Simulation summary

BrCl₅Cs₆ (C2/m) by r2SCAN meta-GGA -> non-SOC r2SCAN band gap 5.31 eV
indium fluoride (In₂F₃) (P1̄) by r2SCAN meta-GGA -> non-SOC r2SCAN band gap 0.47 eV
C6H8ClNO (P21/c) by r2SCAN meta-GGA -> non-SOC r2SCAN band gap 3.40 eV
AgAsOSe (P2₁) by r2SCAN meta-GGA -> non-SOC r2SCAN band gap 1.53 eV
potassium calcium copper bromide (K₂CaCuBr₅) (Cmc2₁) by r2SCAN meta-GGA -> non-SOC r2SCAN band gap 2.69 eV
Rb2K3AgP2 (P63/mmc) by r2SCAN meta-GGA -> non-SOC r2SCAN band gap 0.72 eV
AsI3F6 (P-1) by r2SCAN meta-GGA -> non-SOC r2SCAN band gap 1.56 eV
BrFIRb (R3m) by r2SCAN meta-GGA -> non-SOC r2SCAN band gap 2.13 eV
lanthanum sesquiselenide (Pnma) by r2SCAN meta-GGA -> non-SOC r2SCAN band gap 0.87 eV [experiment: La2Se3 (I-43d): band gap 2.3 eV]
rubidium thallium beryllium fluoride (Rb₃TlBe₂F₈) (P3̄m1) by r2SCAN meta-GGA -> non-SOC r2SCAN band gap 5.49 eV
sodium barium scandium fluoride (NaBaScF₆) (P3̄1c) by r2SCAN meta-GGA -> non-SOC r2SCAN band gap 7.84 eV
RbSH (R3m) by r2SCAN meta-GGA -> non-SOC r2SCAN band gap 3.73 eV
At₃Ir (C2/m) by r2SCAN meta-GGA -> non-SOC r2SCAN band gap 1.03 eV
strontium aluminum telluride (SrAl₂Te₄) (I422) by r2SCAN meta-GGA -> non-SOC r2SCAN band gap 1.88 eV
As₂O₁₂S₃ (P2₁/c) by r2SCAN meta-GGA -> non-SOC r2SCAN band gap 5.31 eV
CuGe₂P₃ (Cc) by r2SCAN meta-GGA -> non-SOC r2SCAN band gap 0.18 eV [experiment: CuGe2P3 (phase not stated): band gap 0.9 eV (298 K)]